Calculated properties

r2SCAN+D3(BJ) predicts that a sheet of TiSn2S3Se3 (space group R3) (1 layer) has an E_f of -0.67 eV atom⁻¹.
r2SCAN gives the (100) surface of Sc2GaN3 (space group Cmc21) (16.1 Å film) a γ_surf of 1.66 J/m2.
PBE gives a (0001) slab of Pt-Ni compound Pt2Ni (space group P-3m1, no. 164) (19.4 Å thick film) a work function φ of 5.34 eV.
SevenNet-0+D3(BJ) (machine-learned potential) predicts that a neutral native Rb interstitial (Rb_i) in Rb4TiSe4 (rubidium titanium selenide) (space group P-43m, no. 215) (36-atom supercell, elemental reference states) has an E_form of -0.42 eV.
r2SCAN gives fcc copper a DOS near E_F (about ±0.2 eV) of 0.281 states/eV per atom and a Fermi-surface average of v_F of 11.57 10⁵ m/s.
PBEsol predicts that Ni substituting for Si in TaSi2 (space group P3112) (1 in 18) has a lattice constant a of 4.755 Å, a unit-cell parameter c of 6.576 Å, an avg. dopant–NN distance (14 neighbors) of 2.802 Å and a lattice volume change on a per-atom basis of -0.119 %.
PBE predicts that ordered ZnSn0.5Si0.25Ge0.25N2 (space group P1, no. 1) has a m_h* (harmonic average over directions) of 0.461 mₑ.
PET-MAD-S 1.6+D3(BJ) (machine-learned potential) gives ordered Ta0.75Nb0.25N (space group Cmm2, no. 35) an E_f of -1.42 eV atom⁻¹.